Simulation summary

| Formula | Symmetry | Case | Method | Substitution energy [eV] |
|---|---|---|---|---|
| IrSn | P-3m1 | V substituting for Sn, 1 in 18 | r2SCAN | 0.58 |